Calculated properties

[DFT (LDA)] Co3Si (P63/mmc), Mg substituting for Co, 1 in 18: density of states within about 0.4 eV of the Fermi level = 1.361 states/eV per atom